Computed values

formula & system & theory & remark & result \\
\hline
otherwise H-saturated Si(001)(2×1) & reaction H2O(g) → OH* + H* (dissociative adsorption; OH goes to the Si atom and H to the Ge atom) at the two atoms of one dimer (bare Si and bare Ge), 2.36 nm² surface cell & RPBE//r²SCAN+rVV10 & not checked against measurements & adsorption energy before reaction (negative if bound) -0.34 eV; reaction energy (from the separated reactants to the product) -1.77 eV \\
bare TiN(100) surface & reaction [C4H7O]* + Ru(dmbd)(CO)3 → [C4H7O]Ru(dmbd)(CO)2* + CO (Ru(dmbd)(CO)3 = tricarbonyl(2,3-dimethylbutadiene)ruthenium) at a full inhibitor layer of butanal (bound by butanal → C4H7O* + ½ H2; 5.6 per nm²), less one molecule per cell,, A = 1.78 nm², P = 10 Pa & transition-state theory on rev-vdW-DF2//r²SCAN+rVV10 & not checked against measurements; from a constrained structure, not a true saddle; its electronic state is in doubt; the final products' energy is unknown; with estimated vibrations & log10 of the net rate per site in s⁻¹, ignoring competing reactions (150 °C) -44.9; log10 of the net rate per site in s⁻¹, ignoring competing reactions (250 °C) -37.0; log10 of the net rate per site in s⁻¹, ignoring competing reactions (350 °C) -31.6 \\
GaCl3(ads) on bare α-phase Al2O3(0001) & undissociated, 0.73 molecules/nm² & r²SCAN+rVV10 & - & shortest bond from adsorbate Cl to surface Al 2.27 Å; shortest bond from adsorbate Ga to surface O 1.98 Å; largest change in Ga-Cl bond length on adsorption 0.291 Å \\
an O vacancy near the interface of amorphous HfO2 on monolayer MoS2 & 3.1 Å into the amorphous HfO2 from interface 1, at a site bonded to 3 Hf & HISS & one site in one model; shallow levels aren't counted; a lower structure may be missing & stable charge across the gap of monolayer MoS2 2 e \\
hydroxylated (0001) surface of α-quartz SiO2 with 9.7 geminal Si-OH groups per nm² & etch step (*O)2Si(OH)2 + H2O(g) → (*O)Si(OH)3 + *OH (H2O breaking the Si-O back bond, with a neighbouring group of the surface as the proton's relay), 1.44 nm² surface cell & HSE06-D3(BJ)//r²SCAN+rVV10 with a ωB97M-V cluster correction & r2SCAN+rVV10 missed its lab check on barriers; a higher saddle may lie on the way & activation barrier (from the adsorbed state) 2.13 eV; transition-state energy (relative to the separated reactants) 1.64 eV; reverse barrier 0.71 eV \\
chlorine–titanium neutral-atom pair in isolation & lowest electronic state identified & scalar-relativistic r²SCAN & - & highest occupied orbital energy (0.2 Å apart) -5.61 eV; highest occupied orbital energy (0.25 Å apart) -3.60 eV; highest occupied orbital energy (0.3 Å apart) -4.11 eV; highest occupied orbital energy (0.35 Å apart) -3.91 eV; highest occupied orbital energy (0.4 Å apart) -4.02 eV; highest occupied orbital energy (0.45 Å apart) -4.10 eV \\
pristine tungsten (100) surface & one impact of a neutral 8 eV He atom, incident at 90° to the surface plane, undeflected path 0.46 and 1.80 Å from W atoms at the top and 1.5 Å below it, respectively, target temperature 0 K, depth increasing inward from the highest host atom & r²SCAN molecular dynamics & one trajectory, not a mean & kinetic energy of the projectile (at 20.2 fs) 6.92 eV; kinetic energy of the projectile (at 23.7 fs) 7.23 eV; kinetic energy of the projectile (at 27.2 fs) 7.41 eV; kinetic energy of the projectile (at 30.6 fs) 7.48 eV \\
Bi_Ba at the 180° (100) domain wall in tetragonal BaTiO3 & pseudomorphic to SrTiO3, q = +1, defect coordinates (0, 0, 0) referred to the non-polar parent structure, defect coverage of one per 65 Å² of wall, planar wall displacement & PBEsol on r²SCAN+rVV10 geometries & not checked against measurements & barrier for the same area of wall without the defect 0.307 eV \\
clean (0001) surface of ruthenium & RuO4 adsorbed on a full inhibitor layer of methanesulfonic acid (bound by MeSO3H → CH3SO3* + ½ H2; 5.7 per nm²), 1.57 nm² supercell & transition-state theory on rev-vdW-DF2//r²SCAN+rVV10 & not checked against measurements; each molecule is taken to wait as the bound ion; the adsorbed precursor is ionized, so this holds only at about one per cell; with estimated vibrations & Arrhenius activation energy of molecular desorption (250 °C) 1.40 eV; log10 of the rate constant of molecular desorption in s⁻¹ (150 °C) -1.3; log10 of the rate constant of molecular desorption in s⁻¹ (250 °C) 1.9; log10 of the rate constant of molecular desorption in s⁻¹ (350 °C) 4.0 \\
wurtzite Al0.75Sc0.25N with Hf on 6.25% of the cation sites and compensating vacancies on 2.08% of the cation sites & (0001) film at 0% biaxial strain, one quasi-random Al32Sc12Hf3N48 cell, single domain & r²SCAN+rVV10 & - & clamped-ion piezoelectric constant e33 -0.42 C/m²; internal-strain part of the piezoelectric constant e33 3.13 C/m²; clamped-ion elastic constant C33 378 GPa \\
the reaction Ni(Me-amd)2* → Ni(CH3NC(CH2)NCH3)(Me-amd)* + H* on Si-terminated NiSi2(111) & Me-amd: N,N'-dimethylacetamidinate & RPBE//rev-vdW-DF2 & - & activation barrier from the adsorbed reactant 1.21 eV; energy of the transition state relative to the gas-phase reactant -0.65 eV \\
the gas-phase dissociation BBrI⁺ → BBr⁺ + I & - & ωB97M-V//ωB97X-D3(BJ) & not checked against measurements & dissociation energy at 0 K 4.63 eV \\